r2SCAN predicts that ordered Ga0.5Al0.5Sb (space group R3m) has a theoretical widest gap near the Fermi level of 0.486 eV and a theoretical gap between filled and empty levels of 0.486 eV. MACE-MPA-0 (machine-learned potential) gives the Te_As defect (site 2 of 3) in ordered CaBe2As1.5P0.5 (space group P1) (1 in 15) a substitution energy of 0.39 eV. PBE predicts that the (100) MgZr2TiBi2 surface (space group Immm) (4.2 Å film) has a work function of 3.56 eV. LDA gives the (110) aluminium antimonide surface (6.6 Å film) a surface energy of 0.75 J/m². r2SCAN gives the (11-20) cadmium tin diarsenide surface (space group R-3m) (8.0 Å film) a density of states within about 0.2 eV of the Fermi level of 0.413 states/eV per atom. r2SCAN gives the (001) surface of Li2TiF6 (space group P42/mnm) (18.1 Å film) a surface energy of 0.31 J/m². PBE gives a (110) slab of gallium monoarsenide (about 10 Å thick, with Sb for the outermost As) a theoretical band gap of 0.35 eV. PBE predicts that the Mo_Ta defect in HfTaV4 (space group F-43m) (1 in 4) has a substitution energy of 0.01 eV. PBE+SOC predicts that the Sn_Ga defect in ordered Ga0.5Al0.5 (space group R-3m) (25% Sn) (remark: doubtful: the k-mesh, or the interpolation on it, may be too coarse) has a density of states within about 0.4 eV of the Fermi level of 0.406 states/eV per atom. PBEsol+D3(BJ) predicts that the (100) B2Te5 surface (space group I4/m) (11.5 Å film) has an electron affinity of 4.26 eV. Experiment gives ZnS (phase not stated) an ionisation energy of 7.5 eV. PBEsol gives the (10-10) 2H-zinc monosulfide surface (13.1 Å film) an ionization energy of 5.97 eV. In experiments on ZnTe (F-43m), the formation enthalpy is -28.1 kcal/mol, or -0.609 eV/atom (298 K). LDA predicts that zinc telluride has a formation energy of -0.40 eV per atom.